Simulation summary

When hexagonal LaPtSb in No. 186 is calculated with rSCAN, the volume is 25.4 Å³ per atom.
When monoclinic C<sub>2</sub>NTi<sub>6</sub>Zr<sub>3</sub> in No. 12 is calculated with hybrid DFT (HSE06), the volume is 15.5 Å³ per atom.
We ran DFT (r2SCAN) on rhombohedral Al<sub>2</sub>N<sub>5</sub>Sc<sub>2</sub>Y in No. 160 and found that its volume is 10.8 Å³ per atom.
We ran DFT (r2SCAN) on monoclinic AtSSb in No. 11 and found that its volume is 37.2 Å³ per atom.